Calculated properties

β-Ag₂Te / HSE06+D3(BJ) / calculated electronic band gap: 0.00 eV; vs experimental value: band gap = 0.02 eV
Heusler AlFe₂V / SevenNet-l3i5 (machine-learned potential) / K0: 215 GPa
Nb2SSeTe2 [P3m1] / DFT (LDA) / electronic density of states near the Fermi level (within about 0.2 eV): 1.067 states/eV per atom
ZrPbO₃ [Amm2, orthorhombic] / vdW-DF-cx / calculated lowest direct band-gap energy E_dir: 2.728 eV